| crystal | symmetry | case | method | phonon-limited temperature coefficient of resistivity α (300 K) [% per K] |
|---|---|---|---|---|
| Sc3Te2Se2 | C2/m | spin-orbit: if heavy | Ziman's formula (on r2SCAN's electron-phonon coupling, with PBEsol's spin-orbit correction) | 0.369 |
| Ti2Ta2C3 | C2/m | - | Ziman's formula (on r2SCAN's electron-phonon coupling, with PBEsol's spin-orbit correction) | 0.460 |
| epsilon-TaN | #189 | - | Ziman's formula (on r2SCAN's electron-phonon coupling, with PBEsol's spin-orbit correction) | 0.438 |
| Ca2Pt7HgP3 | I-4m2 | - | Ziman's formula (on r2SCAN's electron-phonon coupling, with PBEsol's spin-orbit correction) | 0.362 |